Calculations on gold at an interstitial site (Au_i) in Ta4N5 [I4/m, No. 87] with RPBE on r²SCAN geometries (remark: not checked against measurements; a lower, disordered structure isn't counted) yield a solution energy of Au relative to bulk Au of 6.09 eV. Calculations on a single Rh interstitial in silicon-rich amorphous SiN:H with 13% H content (defect charge +1, EF at mid-gap, mean over cells (lowest-energy site in each)) with HSE06 on r²SCAN geometries (remark: not checked against measurements; the glass is a bond-switching model; the glass settled further in some cells) yield a solution energy relative to a free Rh atom of -3.81 eV. With PBEsol on r²SCAN geometries, we obtain for Zn on Nb's site in NbSi2 [P6222] (rich limits set by the pure elements or spontaneous vacancies, ignoring other compounds) (remark: not checked against measurements) a defect formation energy of dissolved Zn, Nb-rich chemical potentials, bulk Zn reference of 3.67 eV and a defect formation energy of dissolved Zn, Si-rich chemical potentials, bulk Zn reference of 1.70 eV. With DD-PBE0 on r²SCAN geometries, we obtain for Ir_i in a-Si:H ([H] = 10 at.%) (charge state 0, averaged over the lowest-energy site in each cell) (remark: not checked against measurements; a learned potential made the glass; an electronic state is unsure; the glass settled further in some cells) a solution energy relative to a free Ir atom of -8.09 eV. With optB86b-vdW on r²SCAN geometries, we obtain for Ti on Ni's site in Ni2Si [Pnma] (the lowest of the inequivalent sites, rich limits set by the pure elements or spontaneous vacancies, ignoring other compounds) (remark: not checked against measurements) a defect formation energy of dissolved Ti, Ni-rich chemical potentials, bulk Ti reference of 0.20 eV and a defect formation energy of dissolved Ti, Si-rich chemical potentials, bulk Ti reference of -0.60 eV. Calculations on an Co atom dissolved interstitially in amorphous GeSe (defect charge +3, EF at mid-gap, mean over cells (lowest-energy site in each)) with DD-PBE0 on r²SCAN geometries (remark: not checked against measurements; a learned potential made the glass) yield a solution energy relative to a free Co atom of -3.68 eV. Calculations on platinum incorporated on the boron sublattice (Pt_B) in HfB2 [P6/mmm, No. 191] (rich limits from the elemental reference phases or the onset of spontaneous vacancy formation, neglecting secondary compound phases) with RPBE on r²SCAN geometries (remark: not checked against measurements; may not be converged with the cell's size) yield a defect formation energy of dissolved Pt, Hf-rich chemical potentials, bulk Pt reference of 2.31 eV and a defect formation energy of dissolved Pt, B-rich chemical potentials, bulk Pt reference of 3.78 eV. With optB86b-vdW on r²SCAN geometries, we obtain for antimony incorporated on the copper sublattice (Sb_Cu) in CuAl2 [I4/mcm, No. 140] (rich limits from the elemental reference phases or the onset of spontaneous vacancy formation, neglecting secondary compound phases) (remark: not checked against measurements) a defect formation energy of dissolved Sb, Cu-rich chemical potentials, bulk Sb reference of 2.13 eV and a defect formation energy of dissolved Sb, Al-rich chemical potentials, bulk Sb reference of 1.65 eV. With PBE0-D3(BJ) on r²SCAN+rVV10 geometries, we obtain for one Kr atom in vitreous HfAl2O5 (deepest energy well in a single cell, centered 2.19 Å from the closest atom of the undisturbed matrix, with a closest contact of 2.75 Å between Kr and O) (remark: not checked against measurements; a learned potential made the glass) an incorporation energy E_inc (free-gas reference, negative means bound) of 1.59 eV. With PBEsol on rescaled r²SCAN geometries, we obtain for phosphorus trapped by the nitrogen vacancy in Ta2N [P-31m, No. 162] (energetically preferred inequivalent N site, P surrounded by 6 Ta, with vacancy formation, μ(P) set by PH3 giving off H2, removed N relative to the element) (remark: not checked against measurements) a solution energy E_sol excluding zero-point energy of 3.44 eV and an impurity solution energy after r2SCAN zero-point correction of 3.29 eV. Calculations on argon trapped by the rhodium vacancy in RhSi [Pnma, No. 62] (Ar at Rh vacancy, 3 Rh and 5 Si neighbours, host Si displaced off lattice sites, vacancy formation included, Ar gas and elemental Rh references) with r²SCAN (remark: not checked against measurements) yield a solution energy E_sol excluding zero-point energy of 8.48 eV and an E_sol (with ZPE) of 8.52 eV. Calculations on an extra Ni atom in amorphous Si2N2O (charge +2, Fermi level at mid-gap, mean over cells' lowest sites) with PBEsol on r²SCAN geometries (remark: not checked against measurements; a learned potential made the glass; the guest binds to a flaw of the glass in some cells) yield a solution energy referenced to bulk Ni of 4.15 eV and a solution energy relative to a free Ni atom of -1.30 eV. Calculations on antimony incorporated on the platinum sublattice (Sb_Pt) in PtAl2 [Fm-3m, No. 225] (rich limits from the elemental reference phases or the onset of spontaneous vacancy formation, neglecting secondary compound phases) with r²SCAN (remark: not checked against measurements) yield a defect formation energy of dissolved Sb, Pt-rich chemical potentials, bulk Sb reference of 2.51 eV and a defect formation energy of dissolved Sb, Al-rich chemical potentials, bulk Sb reference of -0.39 eV. Calculations on chlorine trapped by the tantalum vacancy in Ta2AlC [P63/mmc, No. 194] (3 Al and 1 Ta around Cl, counting Ta vacancy formation relative to pure Ta, Cl supplied by HCl with loss of H2) with RPBE on rescaled r²SCAN geometries (remark: not checked against measurements) yield a solution energy E_sol excluding zero-point energy of 4.91 eV and an impurity solution energy after r2SCAN zero-point correction of 4.90 eV. With r²SCAN, we obtain for an Ag dopant on a N site in Nb₄N₃ [No. 139] (most stable of the symmetry-inequivalent sites, chemical-potential limits from the pure elements or the onset of spontaneous vacancies, other compounds neglected) (remark: not checked against measurements) a defect formation energy of dissolved Ag, Nb-rich chemical potentials, bulk Ag reference of 6.13 eV and a defect formation energy of dissolved Ag, N-rich chemical potentials, bulk Ag reference of 8.30 eV. Calculations on antimony incorporated on the tantalum sublattice (Sb_Ta) in TaC [Fm-3m, No. 225] (rich limits from the elemental reference phases or the onset of spontaneous vacancy formation, neglecting secondary compound phases) with r²SCAN (remark: not checked against measurements) yield a defect formation energy of dissolved Sb, Ta-rich chemical potentials, bulk Sb reference of 5.62 eV and a defect formation energy of dissolved Sb, C-rich chemical potentials, bulk Sb reference of 4.99 eV.